First-principles data

formula; case; theory; remark; result
non-crystalline HfO₂ carrying 6.7 OH per nm² of surface; "Ru atom (in a molecule with no bond to the surface; bonded to 10 C) of intact adsorbed Ru(EtCp)2, adsorption density 0.84 nm⁻²"; r2SCAN ΔSCF on r2SCAN+rVV10 geometries; "not checked against measurements; one small patch, and a learned potential made the glass; less sure for a transition metal in a compound"; "core-level Ru 3d5/2 binding-energy shift (relative to Ru bonded to 10 C in gaseous Ru(EtCp)2) -0.58 eV; initial-state part of the Ru 3d5/2 shift (relative to Ru bonded to 10 C in gaseous Ru(EtCp)2) 0.35 eV; final-state (screening) part of the Ru 3d5/2 shift (relative to Ru bonded to 10 C in gaseous Ru(EtCp)2) -0.93 eV"
uncovered (0001) face of cobalt; Ru atom (bonded to 6 C, and to 4 Co of the surface) of intact adsorbed RuCp2, adsorption density 1.19 nm⁻²; r2SCAN ΔSCF on r2SCAN+rVV10 geometries; "not checked against measurements; partly dissociated, with a bond stretched by over 18%; at best metastable, as a reacted form is lower; about the mean of a spin-split line; less sure for a transition metal in a compound"; "core-level Ru 3d5/2 binding-energy shift (relative to Ru bonded to 10 C in gaseous RuCp2, after adding the adsorbate-free surface's work function) -1.10 eV; initial-state part of the Ru 3d5/2 shift (relative to Ru bonded to 10 C in gaseous RuCp2, after adding the adsorbate-free surface's work function) 2.14 eV; final-state (screening) part of the Ru 3d5/2 shift (relative to Ru bonded to 10 C in gaseous RuCp2, after adding the adsorbate-free surface's work function) -3.24 eV"